When monoclinic (P21/c) ZrO2 with Y on 6.25% of the cation sites, Ti on 3.12% of the cation sites and compensating vacancies on 1.56% of the O sites (stress-free, one quasi-random Zr29Y2TiO63 cell) is calculated with r2SCAN+rVV10, the CN_eff(Y) is 6.7, the mean bond length at Y sites is 2.260 Å, the CN_eff(Zr) is 6.6, the mean bond length at Zr sites is 2.140 Å, the CN_eff(Ti) is 5.3 and the mean bond length at Ti sites is 1.966 Å. We ran r2SCAN+rVV10 on monoclinic (P21/c) Hf₀.₅Zr₀.₅O₂ with Y on 12.5% and Ti on 6.25% of cation sites and compensating vacancies on 3.12% of O sites (stress-free, one quasi-random Hf13Zr13Y4Ti2O62 cell) and found that its CN_eff(Y) is 6.4, its mean bond length at Y sites is 2.249 Å, its CN_eff(Hf) is 6.5, its mean bond length at Hf sites is 2.120 Å, its CN_eff(Zr) is 6.6 and its mean bond length at Zr sites is 2.142 Å. When yttrium-doped ZrO₂, antipolar orthorhombic phase (Pbca), 6.25% of cation sites doped, 1.56% of oxygen sites vacant as compensation (clamped to the polar phase's (111) plane at 0% biaxial strain, in its own lowest orientation, one quasi-random Zr30Y2O63 cell) is calculated with r2SCAN+rVV10, the CN_eff(Y) is 6.4, the mean bond length at Y sites is 2.259 Å, the CN_eff(Zr) is 6.7, the mean bond length at Zr sites is 2.148 Å, the CN_eff(O) is 3.4 and the mean bond length at O sites is 2.151 Å. We ran r2SCAN+rVV10 on tetragonal (P42/nmc) HfO2 with Y on 6.25% of the cation sites and compensating vacancies on 1.56% of the O sites (clamped to the polar phase's (111) plane at +1% biaxial strain, in its own lowest orientation, one quasi-random Hf30Y2O63 cell) (remark: the tetragonal cell is distorted, and is tetragonal only on average) and found that its CN_eff(Y) is 7.5, its mean bond length at Y sites is 2.315 Å, its CN_eff(Hf) is 6.5, its mean bond length at Hf sites is 2.132 Å, its CN_eff(O) is 3.3 and its mean bond length at O sites is 2.141 Å.